When the Br6CsMnY(11-20) surface [No. 149] (10.5 Å film) is calculated with DFT-PBEsol, the magnetic moment per atom is 0.6 μB/atom.